## GaAlAsSb in Pmm2, No. 25
PW91 results
calculated Eg^dir: 0.328 eV

## NiCu2Al5 in Pmm2, No. 25, same cell size and shape as NiAg2Al5
PBEsol results
average nearest-neighbor distance ⟨dNN⟩: 2.557 Å
average nearest-neighbor distance at the 12-coordinate Cu site: 2.777 Å

## CdSiCS in P3m1, No. 156, under uniaxial strain of -1% in the [0001] direction
HSE06 results
calculated bandgap energy: 1.67 eV

## InGa3P4 in P3m1, No. 156
PBEsol results
hole conductivity effective mass (directional harmonic mean): 0.313 m_0

## AlIn2GaO6 in R3, No. 146
PBEsol results
hole conductivity effective mass (directional harmonic mean): 1.694 m_0

## Ga3Al2P3As2 in R3m
PET-OMAD-S+D3(BJ) (machine-learned potential) results
remark: without LO-TO splitting
highest optical phonon frequency at Γ: 456 1/cm

## Pb2BiNbO6 in P4/mmm, No. 123
PBE results
enthalpy of formation: -1.43 eV atom⁻¹

## VTaNb2N4 in P3m1, No. 156
r2SCAN results
ρ: 9.525 g cm⁻³
average nearest-neighbor distance ⟨dNN⟩: 2.179 Å
unit cell dimension a: 2.907 Å
c: 11.28 Å
average nearest-neighbor distance at the 6-coordinate V site: 2.125 Å

## TaW3S8 in Cm, No. 8, +2% equibiaxial strain in (100), other strain components zero
GFN1-xTB (tight binding) results
electronic DOS in a window of about ±0.4 eV centered on the Fermi energy: 0.348 states/eV per atom
strain-induced change in total energy: 9.278 meV atom⁻¹
avg. in-plane stress (+ = tension): 4.204 GPa

## hcp Co in P63/mmc, No. 194, pressurized to 6 GPa
PBEsol results
net magnetization: 1.60 μB/atom
experiment: Co (hcp, P63/mmc) at ambient pressure: saturation moment per atom = 1.71 μB

## AlIn3O6 in R32, No. 155, R3-ordered, unlike-pair fraction 38%
r2SCAN results
average volume per atom: 11.6 Å^3/atom

## HLuO2 in Pa-3, on the lattice of HInO2
PBEsol results
bulk elastic modulus: 209 GPa